Computed values

Formula & Space group & Theory & Elastic tensor component C44 [GPa] & Poisson's ratio (Voigt–Reuss–Hill average) & v_L (polycrystal) [km s⁻¹] & Shear sound speed (polycrystalline) [km s⁻¹] & θ_D from the mean sound velocity [K] \\
\hline
NiIn₂SnO₆ & R3, #146 & SevenNet-l3i5 (machine-learned potential) & 54.29 & 0.329 & 5.768 & 2.911 & 420.3 \\
Ba3Mg2Cu2As4 & P-3m1 & SevenNet-l3i5+D3(BJ) (machine-learned potential) & 30.94 & 0.270 & 4.164 & 2.337 & 263.4 \\